Computed values

LaHfP2 (space group R-3m), neutral P interstitial, 28-atom cell, from the pure elements by MACE-MPA-0 (machine-learned potential) → E$_{form}$ 2.86 eV